SCAN gives BaCaHf2O6 (P4/mmm) (remark: doubtful: it includes the strain energy of another functional's geometry) an E$_f$ of -3.68 eV atom⁻¹.